r2SCAN+rVV10 run on Ge₅AsTe₄ (I4/mmm) finished: interband ε2 (3 eV) = 13, interband ε2 (5 eV) = 2.0
r2SCAN meta-GGA run on Ni₃Dy₂B₆ (Cmmm) finished: interband ε2 (0.5 eV) = 51, interband ε2 (0.75 eV) = 35, interband ε2 (1 eV) = 37, interband ε2 (1.25 eV) = 35, interband ε2 (1.5 eV) = 29, interband ε2 (2 eV) = 17
r2SCAN meta-GGA run on YPtAl6 (P4/mmm) finished: interband ε2 (3 eV) = 20, interband ε2 (5 eV) = 5.8
r2SCAN meta-GGA run on ZnP (P1̄) finished: interband ε2 (3 eV) = 15, interband ε2 (5 eV) = 16
r2SCAN meta-GGA run on La2Au6Sn (P-3m1) finished: interband ε2 (0.5 eV) = 105, interband ε2 (0.75 eV) = 68, interband ε2 (1 eV) = 43, interband ε2 (1.25 eV) = 29, interband ε2 (1.5 eV) = 22, interband ε2 (2 eV) = 18
r2SCAN meta-GGA run on LaYAlSi (Amm2) finished: interband ε2 (3 eV) = 15, interband ε2 (5 eV) = 8.3
r2SCAN meta-GGA run on Zr₂Mg (Cmcm) finished: interband ε2 (3 eV) = 16, interband ε2 (5 eV) = 5.4
r2SCAN meta-GGA run on InAuTi₄N₂ (P6̄m2) finished: interband ε2 (3 eV) = 12, interband ε2 (5 eV) = 10
r2SCAN meta-GGA run on In₂IrRhMg₄ (P6̄m2) finished: interband ε2 (0.5 eV) = 68, interband ε2 (0.75 eV) = 36, interband ε2 (1 eV) = 19, interband ε2 (1.25 eV) = 16, interband ε2 (1.5 eV) = 11, interband ε2 (2 eV) = 15
r2SCAN meta-GGA run on AlZnIrCa (C2/m) finished: interband ε2 (3 eV) = 9.9, interband ε2 (5 eV) = 4.1
r2SCAN meta-GGA run on Sc₄NBrCl₄ (C2/m) finished: interband ε2 (3 eV) = 3.3, interband ε2 (5 eV) = 1.2
r2SCAN meta-GGA run on Ba4PdZn3 (Pmm2) finished: interband ε2 (3 eV) = 7.6, interband ε2 (5 eV) = 3.7
r2SCAN meta-GGA run on YCo4Ge6 (I-42m) finished: interband ε2 (3 eV) = 19, interband ε2 (5 eV) = 14
r2SCAN meta-GGA run on AlMn₂ (I4/mmm) finished: interband ε2 (0.5 eV) = 26, interband ε2 (0.75 eV) = 34, interband ε2 (1 eV) = 26, interband ε2 (1.25 eV) = 24, interband ε2 (1.5 eV) = 28, interband ε2 (2 eV) = 18
r2SCAN meta-GGA run on ZnRh₄Ca₂Ge₃ (P4̄m2) finished: interband ε2 (0.5 eV) = 81, interband ε2 (0.75 eV) = 50, interband ε2 (1 eV) = 34, interband ε2 (1.25 eV) = 30, interband ε2 (1.5 eV) = 25, interband ε2 (2 eV) = 17
r2SCAN meta-GGA run on Pd₃IrMg₄ (P4/mmm) finished: interband ε2 (0.5 eV) = 59, interband ε2 (0.75 eV) = 43, interband ε2 (1 eV) = 33, interband ε2 (1.25 eV) = 25, interband ε2 (1.5 eV) = 18, interband ε2 (2 eV) = 12
r2SCAN+rVV10 run on InV₃Sb₅ (P6/mmm) finished: interband ε2 (3 eV) = 18, interband ε2 (5 eV) = 8.6
r2SCAN+rVV10 run on BiMgY₂ (P4/mmm) finished: interband ε2 (3 eV) = 13, interband ε2 (5 eV) = 6.7
r2SCAN meta-GGA run on CuBaAsF (P4/nmm) finished: interband ε2 (0.5 eV) = 1.4, interband ε2 (0.75 eV) = 0.81, interband ε2 (1 eV) = 0.34, interband ε2 (1.25 eV) = 0.42, interband ε2 (1.5 eV) = 0.49, interband ε2 (2 eV) = 0.89
r2SCAN meta-GGA run on ZnPd₃Ti (C2/c) finished: interband ε2 (3 eV) = 20, interband ε2 (5 eV) = 6.7
r2SCAN meta-GGA run on Hf₄AlN₃ (P6₃/mmc) finished: interband ε2 (3 eV) = 9.7, interband ε2 (5 eV) = 4.7
r2SCAN+rVV10 run on Y₃Ca₂Te₆ (C2/m) finished: interband ε2 (3 eV) = 8.1, interband ε2 (5 eV) = 9.0
r2SCAN meta-GGA run on InCuPtZr (F4̄3m) finished: interband ε2 (3 eV) = 14, interband ε2 (5 eV) = 15
r2SCAN+rVV10 run on BiIn₃ (P4/mmm) finished: interband ε2 (3 eV) = 12, interband ε2 (5 eV) = 1.8